Computed values

low-density a-InGaZnO4 model with ρ = 5.53 g·cm⁻³, O atom (bonded to 1 Ga and 2 Zn; 3.11 Å from the defect) at an O vacancy holding one H (charge +1; as H on metal; the missing O was bonded to 1 In and 2 Zn; nearest metals Zn at 1.5 Å, Zn at 1.6 Å, In at 2.5 Å, Ga at 2.9 Å and Zn at 3.4 Å)
functional: r2SCAN
remark: not checked against measurements; a learned potential made the glass; without the cell's charged background, about 0.2 eV higher per unit of positive charge; with the core hole its sign may differ
initial-state O 1s binding-energy shift (relative to its element's mean in the defect-free film): -0.64 eV
initial-state O 1s binding-energy shift (relative to the same atom without the defect): -0.13 eV